First-principles data

## quartz (silicon dioxide) [P3221, #154], defect pair of a substitutional Hf impurity at the Si site and a substitutional F impurity at the O site, charge +1, C1 symmetry, local vibrational mode: the only one found about its light atoms, mainly a stretch of Si-F, in a phonon gap
PBEsol at r²SCAN's lattice results
remark: its lab check passed, but had no case like this; further local modes may be missing
wave number within the harmonic approximation: 917 cm^-1

## otherwise H-covered Si(110), band of the Si-H stretch of SiH3 bonded to Si (one mode per cell) at the reacting site after the step SiH3Cl(g) → SiH3* + Cl* (at two bonded surface atoms (bare Si and bare Si)), 1.3 nm² cell
DFT-PBEsol results
remark: the product may have lower forms
wave number (harmonic): 2168 cm^-1

## monoclinic hafnium dioxide [P21/c, #14], defect pair of a substitutional Ti impurity at the Hf site and a substitutional Si impurity at the Hf site, charge 0, C1 symmetry, local vibrational mode: the highest of 2, mainly a stretch of O-Si
PBEsol at r²SCAN's lattice results
remark: its lab check passed, but had no case like this
wave number within the harmonic approximation: 894 cm^-1

## clean GaN(0001)-2×2 with Ga adatoms, band of the O-H stretch of OH bonded to Ga (one mode per cell) at the reacting site after the step H2O(g) → OH* + H* (at an adatom and the nearest rest atom (bare Ga and bare Ga)), 1.0 nm² cell
r²SCAN+rVV10 results
remark: the product may have lower forms
wave number (harmonic): 3762 cm^-1
anharmonic vibrational frequency in the Morse approximation: 3570 cm^-1
harmonic frequency ω of the deuterated analog (D for H): 2738 cm^-1

## beta-Si3N4 [P63/m], interstitial H, charge -1, Cs symmetry, local vibrational mode: the highest of 3
DFT-r2SCAN results
wave number within the harmonic approximation: 2077 cm^-1
harmonic vibrational frequency of the deuterated defect (H → D): 1493 cm^-1

## (0001)-oriented α-Al2O3 with a hydroxylated surface (15.3 bridging OH sites/nm²), band of the bend of OH bonded to two Al (the highest in wavenumber of 3 such; 4 modes per cell) at the reacting site before the step O-H* + O-HfCl3* → (O)2HfCl2* + HCl (earlier: HfCl4 binds at O-H and loses Cl as HCl), 1.4 nm² cell
r²SCAN+rVV10 results
remark: such values missed their lab check in r2SCAN+rVV10
intensity-weighted mean harmonic frequency: 946 cm^-1
harmonic frequency ω of the deuterated analog (D for H): 728 cm^-1